Simulation summary

Within DFT-PBEsol, tetragonal InTlCuAgTe4 [I-4, no. 82] (remark: without LO-TO splitting) is found to have a maximum zone-center phonon frequency (no LO-TO splitting) of 174 cm^-1.